Calculated properties

Q: What does WC give for tetragonal Ba₂S₃ [I4₁md]?
A: The volume is 27.8 Å³ per atom.

Task: estimate the PBEsol result for rhombohedral Al₂Cu₃Co₂ [R3m] (+1% biaxial strain in the (0001) plane, other dimensions held).
Answer: mean distance to the nearest neighbour 2.512 Å, shortest distance from Co to its first shell of neighbours 2.433 Å and longest distance from Co to its first shell of neighbours 2.636 Å

Task: estimate the r2SCAN result for PbFCl-type SrFCl (+3% uniaxial strain along [100]) (remark: doubtful).
Answer: hole mass (harmonic mean over directions) 1.552 m_e

Task: estimate the GW (G0W0 from PBE) result for ZrGeO4 [P4/nbm].
Answer: calculated band gap 5.22 eV

Q: What does PET-OMat-S (machine-learned potential) give for orthorhombic AgLuSe₂ [P2₁2₁2₁] (+1.2% uniaxial strain along [100])?
A: The energy relative to the unstrained cell is 0.558 meV/atom and the uniaxial stress, positive in tension is 0.609 GPa.

Task: estimate the MACE-MPA-0 (machine-learned potential) result for rhombohedral AlScGaInO₆ [R3] (-3% uniaxial strain along [0001]).
Answer: volume 10.7 Å³ per atom

Task: estimate the PBE result for CrFeNi2 [Pmmm] (+0.8% biaxial strain in the (001) plane).
Answer: net moment 0.00 μB per atom

Q: What does PBE give for Pt2NiGe2 [Amm2]?
A: The calculated band gap is 0.00 eV.

Task: estimate the PBE+rVV10L result for tetragonal Li₃AsO₄ [I4/mmm].
Answer: hole mass (harmonic mean over directions) 1.341 m_e

Task: estimate the LDA result for AlNi [R-3m].
Answer: density of states within about 0.2 eV of the Fermi level 0.370 states/eV per atom

Task: estimate the PBEsol+D3(BJ) result for InGa3S4 [P3m1] (+1% biaxial strain in the (0001) plane).
Answer: calculated band gap 1.06 eV

Task: estimate the r2SCAN+D3(BJ) result for hexagonal Ga₂SeS [P6₃mc] (-1.5% biaxial strain in the (0001) plane).
Answer: lattice constant a 3.611 Å, lattice constant c 15.91 Å, density 4.632 g/cm³, mean distance to the nearest neighbour 2.376 Å, shortest distance from Ga to its first shell of neighbours 2.337 Å and longest distance from Ga to its first shell of neighbours 2.429 Å

Q: What does PET-OMAD-S (machine-learned potential) give for rhombohedral MoHfLi₂O₆ [R3]?
A: The volume is 10.5 Å³ per atom.

Task: estimate the SevenNet-l3i5 (machine-learned potential) result for orthorhombic CuNaO₂ [Cmc2₁].
Answer: energy relative to the Cmcm structure 50.69 meV/atom

Task: estimate the PET-OMAD-S (machine-learned potential) result for tetragonal AlIn₂Sb₃ [I4̄m2].
Answer: volume 32.6 Å³ per atom

Task: estimate the MEAM (force field) result for monoclinic CoFe₂Mn [C2/m] (-1.2% uniaxial strain along [100]).
Answer: energy relative to the unstrained cell 1.228 meV/atom and uniaxial stress, positive in tension -2.768 GPa

Task: estimate the PBEsol result for monoclinic V₂Cs₄S₅ [Cm] (-2.4% biaxial strain in the (010) plane, other dimensions held).
Answer: mean distance to the nearest neighbour 2.609 Å, shortest distance from V to its first shell of neighbours 2.153 Å and longest distance from V to its first shell of neighbours 2.167 Å

Q: What does LDA give for rock-salt ZrP (remark: without LO-TO splitting)?
A: The top optical phonon is 340 cm⁻¹.

Q: What does PBEsol give for tetragonal NbVLi₂O₆ [P4/m] (on the lattice of Li2TaNbO6) (remark: doubtful)?
A: The mean electron mass is 0.46 electron masses.

Q: What does PBE give for orthorhombic Ti₂PbBaO₆ [Amm2] (-1.5% biaxial strain in the (001) plane) (remark: doubtful)?
A: The hole mass (harmonic mean over directions) is 1.440 m_e.

Task: estimate the PBEsol result for monoclinic CuCo₇Ta₄ [C2/m] (+1% biaxial strain in the (100) plane, other dimensions held).
Answer: density of states within about 0.4 eV of the Fermi level 1.371 states/eV per atom, energy relative to the unstrained cell 4.408 meV/atom and mean in-plane stress, positive in tension 5.932 GPa

Task: estimate the PBEsol result for cubic Mg₃PH₃ [Pm3̄m].
Answer: lowest optical phonon at the zone centre (negative if imaginary) -253.4 cm⁻¹ and mean electronic relative permittivity 5.920

Task: estimate the MACE-MPA-0 (machine-learned potential) result for rhombohedral Sn₄S₇Se [R3m] (remark: without LO-TO splitting).
Answer: top optical phonon 310 cm⁻¹

Q: What does GW (G0W0 from PBE) give for tetragonal SnHfO₄ [P4̄m2]?
A: The calculated band gap is 2.91 eV.